PBEsol predicts that chalcopyrite MgSiP2 (No. 122) has a shear modulus (Hill average) of 32.04 GPa, a Young's modulus (Hill average) of 84.23 GPa, an elastic constant C11 of 123.8 GPa, an elastic constant C12 of 54.74 GPa, an elastic constant C13 of 65.45 GPa and an elastic constant C33 of 78.47 GPa.